Calculated properties

Crystal; Symmetry; System; Functional; Remark; Surface energy γ [J/m2]
Al5BO5; P3; (10-10)-oriented surface; r²SCAN; may be polar; 1.50
Ti2WRe intermetallic; Fm-3m; (111)-oriented surface; PBEsol; -; 2.85
MgGa6Al5Nb3O24; Cm; (20-1) surface; r²SCAN; -; 1.01
tantalum phosphide (TaP); I4_1md; (103)-oriented surface; r²SCAN; -; 2.51
ZnTi3O7; R3; (3-2-12) surface; r²SCAN; -; 1.02
hafnium antimonide (Hf2Sb3); P4/nmm; (111)-oriented surface; r2SCAN+rVV10; -; 0.79
Tl3AsTe3; P2_13; (110)-oriented surface; r2SCAN+rVV10; -; 0.34
sodium manganese aluminum fluoride (Na5Mn2AlF12); P-1; (1-11)-oriented surface; r²SCAN; -; 0.51
lanthanum titanium oxide (La4Ti3O12); R32; (11-20)-oriented surface; r²SCAN; -; 1.23
molybdenum boride (Mo8B3); P4; (102)-oriented surface; r²SCAN; -; 2.98
Be2ClF7; Cc; (100) surface; r2SCAN+rVV10; may be polar; 0.99
C5H8ON2F4; C2/c; (130)-oriented surface; r2SCAN+rVV10; -; 0.18
PbSiF6; P4_2/mcm; (001)-oriented surface; r2SCAN+rVV10; -; 0.49
ordered MgZnNI0.5Br0.5; Pbca; (102)-oriented surface; r2SCAN+rVV10; -; 0.78
lithium gallium tin nitride (LiGaSn2N4); I-42m; (112)-oriented surface; r²SCAN; may be polar; 2.21
FeIn intermetallic; P4/mmm; (110)-oriented surface; r²SCAN; -; 0.89
LaSiSb; Cmcm; (010)-oriented surface; r²SCAN; -; 0.80
ZnAlGeN3; C222; (101)-oriented surface; r²SCAN; -; 2.08
ScHfCu2 intermetallic; Fm-3m; (100)-oriented surface; r²SCAN; -; 2.00
titanium platinum silicide (TiPtSi); F-43m; (331)-oriented surface; r2SCAN+rVV10; may be polar; 2.49
Li7MgCu4Ge3Si; P-42m; (111)-oriented surface; r2SCAN+rVV10; -; 0.98
lithium zirconium selenide (LiZrSe2); I4_1/amd; (001)-oriented surface; PBEsol; -; 0.40
thallium lead bromide (TlPb2Br5); I4/mcm; (001)-oriented surface; r2SCAN+rVV10; -; 0.21
Ba2Te7O16; C2; (100)-oriented surface; r²SCAN; -; 0.34
zinc gallium arsenide (ZnGaAs3); Pnn2; (100)-oriented surface; r²SCAN; -; 0.43
HgCd3Se4; P-4m2; (001) surface; r2SCAN+rVV10; may be polar; 1.35
La4OsCI2; P-3m1; (0001)-oriented surface; r²SCAN; -; 0.39
silver telluride (AgTe2); P-3m1; (10-10)-oriented surface; r2SCAN+rVV10; -; 0.40
yttrium aluminum oxide (Y6Al2O); Fm-3m; (110)-oriented surface; PBEsol; perhaps lowered by a distortion; 1.29
ordered SnTe0.5Se0.5; P2_1/c; (12-1)-oriented surface; r2SCAN+rVV10; -; 0.31
Au3AsS3; P-43m; (211)-oriented surface; r2SCAN+rVV10; perhaps lowered by a distortion; 0.46
Si7As5; P2/m; (101)-oriented surface; r²SCAN; -; 0.25